First-principles data

r2SCAN+rVV10 predicts that a (0001)-oriented Zn2ScAlSe5 surface (R3m) (remark: may be polar) has a surface energy γ of 0.41 J/m2.
r2SCAN meta-GGA gives Ru4C (P63/mmc) a formation enthalpy of 0.18 eV per atom.
r2SCAN+U predicts that the (201) surface of LuCuO3 (Pnma) has a surface energy γ of 1.34 J/m2.
Experimentally, Ag2Se (P212121) has a band gap of 0.08 eV (293 K) and a density of 8 g/cm³. HSE06 hybrid DFT predicts that Ag2Se (P42/m) (no spin) has a calculated min. direct gap of 2.56 eV and a density ρ of 6.12 g/cm^3.
r2SCAN+U gives AlCrO3 (R-3) a density ρ of 4.63 g/cm^3 and a signed distance to the hull of all other phases (positive above) of 12 meV per atom.
r2SCAN meta-GGA predicts that Sr3La2Sb4 (P21/c) has a formation enthalpy of -1.37 eV per atom.
r2SCAN meta-GGA predicts that Mn2CuGa (I4/mmm) has a volume of 13.7 A^3/atom.
r2SCAN+rVV10 predicts that Ta2SiO7 (P2) has a calculated bandgap energy of 3.72 eV.
r2SCAN meta-GGA gives KCaLaGd2Y2O5Cl6 (Cm) a volume of 23.7 A^3/atom.
r2SCAN meta-GGA predicts that Cu5C2S (P1) has a volume of 12.6 A^3/atom.
r2SCAN meta-GGA predicts that AlReO4 (I41md) (remark: not an altermagnet) has a current spin polarization P (maximized over direction) of 0.00 %, a maximum altermagnetic spin splitting of 0.00 eV and a mean altermagnetic spin-splitting energy ⟨ΔE⟩ of 0.000 eV.
r2SCAN meta-GGA predicts that the (010) surface of FeCoNi4 (Pmmm) has a surface energy γ of 2.62 J/m2.
r2SCAN meta-GGA gives Ge2NbO6 (R-3m) (remark: the magnetic order is undecided) a largest site-resolved magnetic moment of 0.18 μB, a volume magnetization μ0M of 0.05 T, an absolute spin polarisation at the Fermi level of 21 % and a min(E_non-FM) − EFM of 1 meV per magnetic atom.
r2SCAN meta-GGA predicts that Mn3C (Pnma) has a bulk modulus K of 116 GPa.
r2SCAN meta-GGA gives Zr3CoZn (P4/mmm) a density ρ of 7.06 g/cm^3, a signed distance to the hull of all other phases (positive above) of 23 meV per atom, an atomization energy per atom of 4.89 eV per atom and a density of states at the Fermi energy of 0.71 per eV per atom.
r2SCAN+rVV10 gives Rb10MnGa3Al6O20(OH)4 (P1) a magnetization M of 0.00 μ_B/atom.
r2SCAN+rVV10 predicts that CoAgAs (P21/m) has a density ρ of 9.03 g/cm^3, a signed distance to the hull of all other phases (positive above) of 75 meV per atom, an atomization energy per atom of 3.82 eV per atom and a density of states at the Fermi energy of 0.33 per eV per atom.
r2SCAN+U gives Ni3MoO6 (R3) a density ρ of 5.96 g/cm^3 and a signed distance to the hull of all other phases (positive above) of 66 meV per atom.
GGA-PBEsol gives VPd5Se (P4/mmm) a formation enthalpy of -0.21 eV per atom.
r2SCAN+rVV10 gives PdAs2S4 (C2/m) a calculated bandgap energy of 0.49 eV.
r2SCAN+rVV10 gives a (110)-oriented TiMoCo2Ge2 surface (P-42c) (no spin) a work function φ of 4.52 eV.
r2SCAN+rVV10 predicts that HfTiSbSe6 (C2/m) has a formation enthalpy of -0.98 eV per atom.
r2SCAN meta-GGA gives RuWO4 (P21) a calculated bandgap energy of 0.00 eV.
r2SCAN+rVV10 gives Gd2SnO5 (Cm) a density ρ of 7.85 g/cm^3, a signed distance to the hull of all other phases (positive above) of 89 meV per atom and an atomization energy per atom of 6.36 eV per atom.
r2SCAN+rVV10 predicts that Cu5InTe4 (P1) has a volume of 23.1 A^3/atom.
r2SCAN+rVV10 gives Co2BPSe6 (P42nm) a calculated min. direct gap of 0.82 eV.
r2SCAN+rVV10 gives NiCoTe3 (C2/m) a formation enthalpy of -0.18 eV per atom.
SCAN predicts that Na3MoN3 (Pc) has a formation enthalpy of -0.52 eV per atom.
r2SCAN+rVV10 gives Cu3InO3 (P-1) a density ρ of 6.88 g/cm^3, a signed distance to the hull of all other phases (positive above) of 99 meV per atom and an atomization energy per atom of 4.30 eV per atom.
r2SCAN meta-GGA predicts that rock salt CrSe has a formation enthalpy of -0.70 eV per atom.
GGA-PBEsol gives LiCa2NiN2 (P42/mnm) a magnetization M of 0.17 μ_B/atom.
HSE06 hybrid DFT predicts that Li2Y2Ge2Mo9O24 (P3m1) has a calculated bandgap energy of 0.00 eV.